Computed values

Crystal, Space group, System, Functional, Calculated Eg [eV]
In2 N4 Si1 Zn1, "Fmm2, No. 42", -, LDA, 1.12
(010) N2 S2 Se1 Y4 surface, "C2/m, No. 12", 3.8 Å film, HSE06, 3.16
Ca4YSe5, I4/m, "(110) surface, 13.0 Å film", TASK, 0.00
Au4 La3 Sn2, "C2/m, No. 12", -, r2SCAN+SOC, 0.00
(111) Al2 B1 Rh6 surface, "Fm-3m, No. 225", 4.5 Å film, PBEsol, 0.00
F1 Mn1 Se1, "P3m1, No. 156", -, r2SCAN+rVV10, 0.00
InAlS2Se, Cmc21, -, revTPSS, 1.94
(110) ordered IrIn0.2Ga0.8 surface, "P4/mmm, No. 123", 4.2 Å film, HSE06, 0.00